DFT results

With HSE06 on r2SCAN geometries, we obtain for an O atom (bonded to 2 In and 1 Ga; 2.95 Å from the defect) at an O vacancy holding one H (charge +1; as H on metal; the missing O was bonded to 2 In, 1 Ga and 1 Zn; nearest metals Ga at 1.7 Å, In at 2.2 Å, In at 2.3 Å, Zn at 2.7 Å and Ga at 3.2 Å) in amorphous phase of In-Ga-Zn-O with 3:1:1 cation stoichiometry (remark: such values missed their lab check; a learned potential made the glass; includes a lasting rearrangement of the glass) a nuclear quadrupole coupling constant C_Q of ¹⁷O of 5.31 MHz. With LAK on r2SCAN geometries, we obtain for an O atom (bonded to 1 Ga and 3 Zn at 1.83 to 2.04 Å) in amorphous gallium zinc oxide with an atomic Ga:Zn ratio of 2:1 (defect-free quenched configuration #6) (remark: such values missed their lab check; a learned potential made the glass) a nuclear quadrupole coupling constant C_Q of ¹⁷O of -2.53 MHz. Calculations on an O atom (bonded to 2 In and 2 Zn; 3.35 Å from the defect) at an O vacancy holding one H (charge -1; as H on metal; the missing O was bonded to 4 Zn; nearest metals Zn at 1.8 Å, Zn at 1.8 Å, Zn at 2.0 Å, Zn at 2.1 Å and Zn at 2.9 Å) in amorphous indium zinc oxide with an atomic In:Zn ratio of 1:2 with DFT (r2SCAN) (remark: such values missed their lab check; a learned potential made the glass; it may ionize in a larger cell; metals trap two of the electrons, and in HSE06 such forms are almost never as stable as charge +1; the sign means little, as η is near 1) yield a nuclear quadrupole coupling constant C_Q of ¹⁷O of 2.09 MHz and an electric-field-gradient (EFG) asymmetry η of 0.97. With HSE06 on r2SCAN geometries, we obtain for an O atom (neighbours Zn at 1.90 Å (which has 4 O), Zn at 1.95 Å (4 O), In at 2.08 Å (5 O), Zn at 2.15 Å (3 O); 3.63 Å from the defect) at an O vacancy with one H 4.3 Å away (charge +1; as H on metal; the missing O was bonded to 2 In and 1 Ga; the metals nearest to the vacant site are Ga at 1.9 Å, In at 2.4 Å, In at 2.9 Å, Zn at 3.3 Å and Zn at 4.0 Å) in amorphous InGaZnO4 of low density (4.75 g/cm³) (remark: such values missed their lab check; a learned potential made the glass; the sign means little, as η is near 1) a nuclear quadrupole coupling constant C_Q of ¹⁷O of -2.52 MHz and an electric-field-gradient (EFG) asymmetry η of 0.93. Calculations on an O atom (bonded to 1 In and 2 Ga; 3.29 Å from the defect) at interstitial H (charge +1; as a hydroxyl; nearest metals Ga at 2.5 Å, Zn at 2.5 Å, Zn at 2.6 Å, In at 2.8 Å and Ga at 3.0 Å) in amorphous phase of In-Ga-Zn-O with 1:2:1 cation stoichiometry with HSE06 on r2SCAN geometries (remark: such values missed their lab check; a learned potential made the glass) yield a nuclear quadrupole coupling constant C_Q of ¹⁷O of 5.59 MHz. Calculations on an O atom (bonded to 4 Zn; 2.96 Å from the defect) at an O vacancy holding two H (charge 0; as two H on metals; the missing O was bonded to 2 In and 2 Zn; nearest metals Zn at 1.9 Å, In at 2.2 Å, In at 2.5 Å, Zn at 2.7 Å and Zn at 3.6 Å) in amorphous indium zinc oxide with an atomic In:Zn ratio of 1:5 with HSE06 on r2SCAN geometries (remark: such values missed their lab check; a learned potential made the glass; the sign means little, as η is near 1) yield a nuclear quadrupole coupling constant C_Q of ¹⁷O of 1.16 MHz. Calculations on an O atom (bonded to 2 Ga and 1 Zn; to 2 Ga and 2 Zn without the defect; 2.92 Å from the defect) at an O vacancy with one H 3.7 Å away (charge -1; as H on metal; the missing O was bonded to 1 Ga and 3 Zn; the metals nearest to the vacant site are Ga at 1.3 Å, Ga at 1.7 Å, Zn at 2.3 Å, Zn at 3.3 Å and Zn at 3.4 Å) in amorphous phase of In-Ga-Zn-O with 1:3:6 cation stoichiometry with LAK on r2SCAN geometries (remark: such values missed their lab check; a learned potential made the glass; metals trap two of the electrons, and in HSE06 such forms are almost never as stable as charge +1) yield a nuclear quadrupole coupling constant C_Q of ¹⁷O of 4.77 MHz. With DFT (r2SCAN), we obtain for an O atom (bonded to 2 In and 2 Zn; 2.70 Å from the defect) at interstitial H (charge -1; as H on metal; nearest metals In at 1.8 Å, Zn at 2.0 Å, Ga at 2.7 Å, In at 2.8 Å and Zn at 2.9 Å) in amorphous phase of In-Ga-Zn-O with 3:1:2 cation stoichiometry (remark: such values missed their lab check; a learned potential made the glass; usually not the lowest form at this charge; includes a lasting rearrangement of the glass) a nuclear quadrupole coupling constant C_Q of ¹⁷O of 2.41 MHz and an electric-field-gradient (EFG) asymmetry η of 0.66. Calculations on an O atom (of a hydroxyl; neighbours Ga at 1.86 Å (which has 5 O), In at 2.26 Å (6 O); H at 0.982 Å; 0.98 Å from the defect) at interstitial H (charge +1; as a hydroxyl; nearest metals Ga at 2.3 Å, Ga at 2.5 Å, Ga at 2.7 Å, In at 2.9 Å and In at 3.1 Å) in amorphous indium gallium oxide with an atomic In:Ga ratio of 1:5 with LAK on r2SCAN geometries (remark: such values missed their lab check; a learned potential made the glass) yield a nuclear quadrupole coupling constant C_Q of ¹⁷O of -5.33 MHz and an electric-field-gradient (EFG) asymmetry η of 0.76. With HSE06 on r2SCAN geometries, we obtain for an O atom (bonded to 1 In and 2 Ga; 3.79 Å from the defect) at interstitial H (charge +1; as a hydroxyl; nearest metals Ga at 2.4 Å, Ga at 2.6 Å, Ga at 2.8 Å, In at 3.1 Å and Zn at 3.1 Å) in amorphous phase of In-Ga-Zn-O with 2:1:1 cation stoichiometry (remark: such values missed their lab check; a learned potential made the glass) a nuclear quadrupole coupling constant C_Q of ¹⁷O of 6.24 MHz. Calculations on an O atom (bonded to 2 In and 2 Ga; 3.01 Å from the defect) at interstitial H (charge -1; as a hydroxyl; nearest metals Ga at 2.4 Å, Ga at 2.5 Å, In at 2.6 Å, Ga at 2.7 Å and In at 2.9 Å) in amorphous phase of In-Ga-Zn-O with 2:3:1 cation stoichiometry with DFT (r2SCAN) (remark: such values missed their lab check; a learned potential made the glass; it may ionize in a larger cell; metals trap two of the electrons, and in HSE06 such forms are almost never as stable as charge +1) yield a nuclear quadrupole coupling constant C_Q of ¹⁷O of 3.28 MHz and an electric-field-gradient (EFG) asymmetry η of 0.45. Calculations on an O atom (bonded to 4 In; 2.73 Å from the defect) at an O vacancy (charge +2; the missing O was bonded to 4 In; nearest metals In at 2.2 Å, In at 2.4 Å, In at 2.5 Å, In at 2.5 Å and In at 3.0 Å) in amorphous phase of In-Ga-Zn-O with 3:2:1 cation stoichiometry with DFT (r2SCAN) (remark: such values missed their lab check; a learned potential made the glass) yield a nuclear quadrupole coupling constant C_Q of ¹⁷O of 3.69 MHz and an electric-field-gradient (EFG) asymmetry η of 0.74. Calculations on an O atom (bonded to 3 Ga at 1.87 to 1.91 Å) (the higher in coupling of 2 such) in non-crystalline Ga2O3 (defect-free quenched configuration #5) with LAK on r2SCAN geometries (remark: such values missed their lab check; a learned potential made the glass) yield a nuclear quadrupole coupling constant C_Q of ¹⁷O of 5.52 MHz. With HSE06 on r2SCAN geometries, we obtain for an O atom (bonded to 1 Ga and 2 Zn; 3.93 Å from the defect) at an O vacancy (charge +2; the missing O was bonded to 1 Ga and 2 Zn; nearest metals Zn at 2.3 Å, Zn at 2.6 Å, Ga at 2.9 Å, Zn at 3.1 Å and Zn at 3.1 Å) in amorphous Ga-Zn oxide (Ga:Zn = 1:2) (remark: such values missed their lab check; a learned potential made the glass) a nuclear quadrupole coupling constant C_Q of ¹⁷O of 4.24 MHz. Calculations on an O atom (bonded to 4 In; 3.00 Å from the defect) at interstitial H (charge -1; as H on metal; nearest metals Ga at 1.5 Å, In at 2.5 Å, Ga at 2.6 Å, Ga at 3.1 Å and In at 3.4 Å) in amorphous indium gallium oxide with an atomic In:Ga ratio of 2:1 with HSE06 on r2SCAN geometries (remark: such values missed their lab check; a learned potential made the glass; usually not the lowest form at this charge; includes a lasting rearrangement of the glass) yield a nuclear quadrupole coupling constant C_Q of ¹⁷O of 3.33 MHz. With LAK on r2SCAN geometries, we obtain for an O atom (bonded to 2 In and 2 Zn at 1.90 to 2.20 Å) in amorphous phase of In-Ga-Zn-O with 1:1:2 cation stoichiometry (defect-free quenched configuration #7) (remark: such values missed their lab check; a learned potential made the glass) a nuclear quadrupole coupling constant C_Q of ¹⁷O of -1.79 MHz.